Computed values

Calculations on the initial uptake of bis(ethylbenzene)molybdenum after the inhibitor aniline (100 Pa; a layer with a one-molecule gap in each cell wherever it stays) on bare Mo(110) versus amorphous Si3N4 with 4.3 NH2 and 4.3 NH per nm² (precursor at 10 Pa) with transition-state theory on r²SCAN+rVV10 (no better than guessing on published processes) (remark: this method missed its lab check on sticking probabilities; first steps on ideal surfaces, not a film's selectivity; one patch of a glass that a learned potential made; the slab has a lower form; this approach missed its lab check on selectivity; uptake on Mo(110) may be too high; uptake on Si3N4 is rough) yield a log10 of the uptake rate on Mo(110) over that on Si3N4 (150 °C) of 18.2, a log10 of the uptake rate on Mo(110) over that on Si3N4 (250 °C) of 16.1 and a log10 of the uptake rate on Mo(110) over that on Si3N4 (350 °C) of 14.6.